First-principles data

A surface Zn atom (bonded to 3 O, and to O of the adsorbate; 1.3 Å below the adsorbate-free surface's top heavy atom) beside reacted H2O2 (split into HO2 (on Zn) and H (on O)) on bare, unpassivated amorphous InGaZnO4 (0.86 nm⁻² coverage) was studied in r²SCAN+rVV10 (remark: one small patch, and a learned potential made the glass; other products may be lower), where its shortest Zn-O bond distance equals 1.87 Å, its max. Zn-O bond distance equals 2.04 Å and its bond length between surface Zn and adsorbate O equals 2.15 Å.
A surface Zn atom (bonded to 3 O; 0.3 Å below the surface's top heavy atom; one of 8 alike) of bare wurtzite ZnO(10-10) surface was studied in r²SCAN+rVV10, where its shortest Zn-O bond distance equals 1.84 Å and its max. Zn-O bond distance equals 1.91 Å.